Calculated properties

elemental silicon-I, (311) surface plane, hydrogen-terminated film, 13.1 Å thick | HISS | valence band maximum below the vacuum level: 5.45 eV
BiSbTe3, sheet | r2SCAN | calculated maximum bandgap in the neighbourhood of the Fermi energy: 1.020 eV | calculated ε(lowest unoccupied) − ε(highest occupied): 1.020 eV
La6AuIn2 (space group P-62m) | r²SCAN+SOC | calculated band-gap energy: 0.00 eV
CoNi5 (space group #38), Pd_Ni defect (site 5 of 5), substitution level 1/30 | PBEsol | N(E) within ~0.4 eV of EF: 1.415 states/eV per atom | spin polarization near the Fermi level: -72.29 % | net magnetic moment of the simulation cell (spin only): 29.72 Bohr magnetons | largest atomic spin magnetic moment: 1.810 Bohr magnetons